First-principles data

1. Cd2Pb2SeTe3 (Pmm2): PET-MAD-S 1.6 (machine-learned potential) lowest zone-center optical phonon frequency (negative if imaginary) -32.62 cm⁻¹
2. V2ZrHfC2N2 (C2/m): SevenNet-0 (machine-learned potential) lowest zone-center optical phonon frequency (negative if imaginary) -159.9 cm⁻¹
3. Hf4WC5 (R3m): PET-OMAD-S (machine-learned potential) lowest zone-center optical phonon frequency (negative if imaginary) 48.65 cm⁻¹
4. RhIrMoCo (Pmmm): HSE06 lowest zone-center optical phonon frequency (negative if imaginary) 113.5 cm⁻¹
5. InGa4P2Sb3 (Imm2): PET-MAD-S 1.6 (machine-learned potential) lowest zone-center optical phonon frequency (negative if imaginary) 44.94 cm⁻¹
6. In4N2AsSb (Pmm2): PET-OMAD-S (machine-learned potential) lowest zone-center optical phonon frequency (negative if imaginary) 48.79 cm⁻¹
7. PbPd2Lu2Li2Si (R3m): PBEsol lowest zone-center optical phonon frequency (negative if imaginary) 63.18 cm⁻¹
8. Ni4PdCo (C2/m): r2SCAN lowest zone-center optical phonon frequency (negative if imaginary) 123.4 cm⁻¹